Calculated properties

* reaction Rh(EtCp)(cod)* + O* → Rh(cyclo[CCH2CH2CHCHCH2CH2CH])(EtCp)* + OH* on Rh(211), cod: 1,5-cyclooctadiene: harmonic transition-state theory on rev-vdW-DF2 (remark: this method missed its lab check on barriers; an adsorbate's ring lies on the surface, and has nearly left its metal) log10 of the forward rate constant in s⁻¹ (200 °C, per site at unit coverages) 6.1, log10 of the forward rate constant in s⁻¹ (300 °C, per site at unit coverages) 7.3, log10 of the forward rate constant in s⁻¹ (400 °C, per site at unit coverages) 8.2, log10 of the backward rate constant in s⁻¹ (300 °C, per site at unit coverages) 2.0
* a-SiO_x with x = 1.75 (simulation cell: Si40O70), one N2 molecule, at one cell's bottleneck, in a ring of 8 Si and 8 O atoms, centred 2.34 Å from the nearest atom of the undisturbed glass, closest contact N to O 2.64 Å: transition-state theory on r2SCAN+rVV10 (remark: not checked against measurements; the glass is a bond-switching model; uncertain by an order of magnitude or more; a real film may be far more permeable) log10 of the permeability in mol/(m s Pa) (that cell's, dilute gas, 25 °C) -20.4, log10 of the permeability in mol/(m s Pa) (that cell's, dilute gas, 200 °C) -18.3, log10 of the permeability in mol/(m s Pa) (that cell's, dilute gas, 400 °C) -17.2, log10 of the permeability in mol/(m s Pa) (that cell's, dilute gas, 900 °C) -15.9
* ordered AlSb0.5As0.5 [P-4m2, tetragonal], Ar interstitial, atomically ordered alloy: DFT-HSE06 (remark: the carriers may be the host's own; a charge may not be stable; a lower state may be missing; spin-orbit coupling matters here, and is left out; this method missed its lab check) transition level above valence band (+2/0) 0.03 eV, transition level below conduction band (+2/0) 1.31 eV
* Al2O3 on 4H-SiC(0001), Al atom (bonded to 3 O at 1.83 to 1.84 Å and 1 Al at 2.74 Å; 1.6 Å from the defect's centre; 4.3 Å into the amorphous Al2O3 from the interface at the Si face (0001) of 4H-SiC) at an O vacancy (charge 0; 2.9 Å into the amorphous Al2O3 from the interface at the Si face (0001) of 4H-SiC) in a stack: PBEsol ΔSCF on HSE06 geometries (remark: atoms' shifts narrowly missed their lab check; one small model of the interface; the frozen core made Al's shifts 12% off in test molecules) core-level Al 2p binding-energy shift (relative to the same atom without the defect) -0.92 eV, initial-state part of the Al 2p shift (relative to the same atom without the defect) -0.31 eV, final-state (screening) part of the Al 2p shift (relative to the same atom without the defect) -0.61 eV
* InGaZnO4 glass, reaction Zn-O + NH3 → Zn-NH2 + H-O of one molecule with one Zn-O bond, at one 1.97 Å bond picked for a low transition state, with the attacked Zn bonded to 5 O, and the leaving O to 2 Zn, 1 Ga and 1 In at angles of 91°, 104° and 148° to the bond: r2SCAN+rVV10 (remark: a learned potential made the glass; other bonds change too; the attacked bond doesn't fully break; includes a lasting rearrangement of the glass; a higher saddle may lie on the way) zero-point correction to the transition-state energy (relative to the free gas and the empty glass) 0.08 eV
* Al8SbAs7 [F-43m], Sr on Al's site, an ordered alloy, on the 16e site with 4 As neighbours at a mean 2.48 Å: DFT-r2SCAN distance from the Sr atom to its nearest neighbour, As (charge 0) 2.88 Å, displacement of the Sr atom from the lattice site (charge 0) 0.49 Å
* Ba- and W-codoped o-HfO2 (Pca2₁), Ba at 3.12% and W at 3.12% of the cation sublattice, cell and ions relaxed to zero stress, single Hf30BaWO64 SQS cell: DFT-r2SCAN mean static permittivity (at fixed strain) 24.2, static permittivity along the long axis a (at fixed strain) 20.8, static permittivity along b (at fixed strain) 26.9, static permittivity along the polar axis c (at fixed strain) 24.9
* amorphous indium gallium zinc oxide with an atomic ratio of In:Ga:Zn = 2:1:3, O atom (bonded to 1 In, 1 Ga and 1 Zn; to 1 In, 1 Ga and 2 Zn without the defect; 2.55 Å from the defect) at an O vacancy (charge 0; the missing O was bonded to 2 In, 1 Ga and 1 Zn; nearest metals In at 2.3 Å, In at 2.4 Å, Zn at 2.5 Å, Ga at 3.0 Å and Zn at 3.2 Å): DFT-r2SCAN (remark: such values missed their lab check; a learned potential made the glass) quadrupole coupling C_Q of ¹⁷O 5.92 MHz, field-gradient asymmetry η 0.20
* quartz (silica) [P3_221, trigonal], Ga-Ga pair (Ga(Si)–Ga(Si)), charge -1, spin 1/2, about C1 symmetry, nucleus: Si with 4 O at 1.58 to 1.63 Å, 3.62 Å from the atom with the most spin: PBEsol on HSE06 geometries net spin on the atom (in its Voronoi cell) 0.000 electrons
* a-Ga-Zn-O (cation ratio Ga:Zn = 1:2), O atom (bonded to 2 Ga and 1 Zn at 1.82 to 2.00 Å), quenched structure 3, no defects: LAK on r2SCAN geometries (remark: such values missed their lab check; a learned potential made the glass) quadrupole coupling C_Q of ¹⁷O 5.36 MHz
* Ag(111) (clean surface), ordered monolayer of the sulfonic acid C10H5F17O3S (R-SO3H → RSO3* + ½ H2, R = 1H,1H,2H,2H-perfluorodecyl): optB88-vdW on rev-vdW-DF2 geometries (remark: this kind of calculation missed its lab check) packing density with the lowest energy per molecule (out of 2.32, 2.78 and 3.47) 3.47 molecules/nm²
* the aqueous cleavage of the Si-Si bond of Si(SiH3)F2-SiH3 (a cluster model of silicon) by HO2⁻ (keeping its O-O bond), 3 further explicit waters, etchant at 1 mol/L, associative path: PBE0-D3(BJ)/SMD//B3LYP-D4 (remark: this method missed its lab check; another of the molecules may react from a side branch more easily) Gibbs energy barrier at 25 °C (largest rise from the reactants or any minimum reached first) 60.0 kJ/mol, log10 of the Eyring rate per bond in s⁻¹ (25 °C, 1 mol/L of etchant) 2.3
* beta-silicon nitride, substitutional Re impurity at the Si site, charge +1, spin 1, about Cs symmetry, nucleus: Si with 4 N at 1.71 to 1.75 Å, 3.15 Å from the atom with the most spin: PBEsol on HSE06 geometries net spin on the atom (in its Voronoi cell) 0.010 electrons
* breaking of the Hf-O bond in a cluster model of HfO2, Hf(OH)3-OHf(OH)3, on reaction with OH⁻ in the aqueous phase, hydrolysis in 1 M etchant with 6 extra explicit solvent waters: ωB97M-V/SMD//B3LYP-D4 (remark: this method missed its lab check; the metal has fewer neighbors than in many solids, so may react far more easily than its film; the metal may hold too few waters; ωB97M-V's barriers on metals are below measured ones; forms with a further bridge, which can be much lower, were left out) gas-phase electronic part of the Gibbs energy barrier at 25 °C 27.3 kJ/mol, continuum solvation part of the Gibbs energy barrier at 25 °C 22.9 kJ/mol, zero-point part of the Gibbs energy barrier at 25 °C -1.0 kJ/mol, thermal enthalpy part of the Gibbs energy barrier at 25 °C -2.1 kJ/mol, entropic (-TΔS) part of the Gibbs energy barrier at 25 °C 3.9 kJ/mol
* adsorbate-free Pt (111) facet, Cl atom (in Cl3Si; bonded to Si; one of 2 alike) of reacted SiHCl3 (split into Cl3Si (on Pt) and H (on Pt)), adsorbed at a surface density of 0.94 × 10¹⁴ per cm²: PBEsol ΔSCF on r2SCAN+rVV10 geometries (remark: its lab check passed, but had no case like this; other products may be lower) core-level Cl 2p3/2 binding energy (from the Fermi level, calibrated to one measured line) 198.77 eV
* 4H-silicon carbide, substitutional vanadium impurity at the Si site paired with a substitutional Cl impurity at the C site, 4H polytype, charge +1, spin 3/2, on the quasi-cubic site of C and the quasi-cubic site of Si, about Cs symmetry, nucleus: Cl with 3 Si at 2.24 to 2.55 Å and 1 V at 2.35 Å, part of the defect, 2.35 Å from the atom with the most spin: r2SCAN on HSE06 geometries (remark: the isotropic part lacks core polarization; in a test radical the isotropic part was over 25% off the all-electron value) isotropic ³⁵Cl hyperfine coupling a 25.9 MHz, axial ³⁵Cl hyperfine coupling b (A∥ = a + 2b) 0.61 MHz